First-principles data

crystal & symmetry & system & theory & cell volume per atom [Å^3/atom] \\
\hline
orthorhombic Sr₂CdO₃ & Pnma, #62 & - & DFT-r2SCAN & 17 \\
orthorhombic HfFeP & Pnma, #62 & no spin & DFT-r2SCAN & 13 \\
monoclinic KBaVP₂ & C2/m, #12 & - & DFT-r2SCAN & 28 \\
GdNiSb & F-43m & - & DFT-r2SCAN & 22 \\
PbFe2F6 & Fddd & - & r2SCAN+U & 15 \\
orthorhombic CsHClF & Ima2, #46 & - & DFT-r2SCAN & 23 \\
orthorhombic Rb₂PtO₂ & Immm, #71 & - & DFT-r2SCAN & 18 \\
triclinic C₃H₄SeS & P1̄, #2 & - & r2SCAN+rVV10 & 13 \\
monoclinic Cu₃Au₂O₆ & C2, #5 & - & DFT-r2SCAN & 13 \\
tetragonal NaTlO₂ & I4₁/amd, #141 & - & DFT-r2SCAN & 13 \\
Cs2CaNiBr6 & P-6m2 & - & DFT-r2SCAN & 35 \\
orthorhombic DyAu₆In & Pmm2, #25 & no spin & DFT-PBE & 20 \\